Within transition-state theory on r2SCAN+rVV10, the etch step (*O)3Si(NH2) + HF(g) → (*O)3SiF + NH3(g) (HF replacing NH2) on α-cristobalite SiO2(101) with 4.9 × 10¹⁴ NH2 cm⁻² (1.63 nm² supercell) (remark: this method missed its lab check on barriers; the surface is metastable, as it has a lower form) is found to have a log10 of the rate of passage through the TS in s⁻¹ per free site from the gas-phase reactant at 1 Torr and 250 °C of -0.2, a log10 of the rate of passage through the TS in s⁻¹ per free site from the gas-phase reactant at 1 Torr and 600 °C of 0.8, a log10 of the forward rate constant (s⁻¹) at 25 °C, starting from the adsorbed reactant of -2.8, a log10 of the forward rate constant (s⁻¹) at 250 °C, starting from the adsorbed reactant of 3.7 and a log10 of the forward rate constant (s⁻¹) at 600 °C, starting from the adsorbed reactant of 7.1.

Within transition-state theory on RPBE//r2SCAN+rVV10, the etch step Br2(g) → Br (on a further Ge) + Br (on the site's neighbour Ge and the site's own Ge), with the surface's Ge-Ge (the named bond) parted (the first reaction of Br2 near the Ge-Ge back bond of (*Ge)2(*GeBr)GeBr) on Ge(100)-(2×1), with one Br on each dimer atom (1.28 nm² cell) (remark: r2SCAN+rVV10 missed its lab check on barriers; a higher saddle may lie on the way; another bond may react more easily) is found to have a log10 of the rate of passage through the TS in s⁻¹ per free site from the gas-phase reactant at 1 Torr and 25 °C of -35.9, a log10 of the rate of passage through the TS in s⁻¹ per free site from the gas-phase reactant at 1 Torr and 250 °C of -19.6 and a log10 of the rate of passage through the TS in s⁻¹ per free site from the gas-phase reactant at 1 Torr and 600 °C of -10.8.